Computed values

elementary step Mo(NH)(PF3)3* → Mo(PF3)3* + NH* on the Mo/N termination of β-Mo2N(001)
functional: rev-vdW-DF2
stretched Mo-N bond length in the TS geometry (bond breaking): 2.72 Å
abs(ν_imag) at the TS, rigid slab: 216 cm^-1
Bader charge on the adsorbate in the transition state (net): -1.35 e
ZPE(TS) − ZPE(reactant state): -0.05 eV

reaction Mo((CH3)3CN)2* → Mo((CH3)3CN)* + (CH3)3CN* on Si-terminated hexagonal MoSi2(10-11)
functional: rev-vdW-DF2
stretched Mo-N bond length in the TS geometry (bond breaking): 2.64 Å
abs(ν_imag) at the TS, rigid slab: 92 cm^-1
Bader charge on the adsorbate in the transition state (net): -1.90 e
ZPE(TS) − ZPE(reactant state): -0.02 eV

dissociation of adsorbed MoO((CH3)3CN) into adsorbed MoO and adsorbed (CH3)3CN on Mo(321)
functional: rev-vdW-DF2
stretched Mo-N bond length in the TS geometry (bond breaking): 2.66 Å
abs(ν_imag) at the TS, rigid slab: 152 cm^-1
Bader charge on the adsorbate in the transition state (net): -1.56 e
ZPE(TS) − ZPE(reactant state): -0.02 eV

the reaction Mo((CH3)3CN)2* → Mo((CH3)3CN)* + (CH3)3CN* on Si-terminated Mo3Si(110)
functional: rev-vdW-DF2
stretched Mo-N bond length in the TS geometry (bond breaking): 2.85 Å
abs(ν_imag) at the TS, rigid slab: 81 cm^-1
Bader charge on the adsorbate in the transition state (net): -1.60 e
ZPE(TS) − ZPE(reactant state): -0.03 eV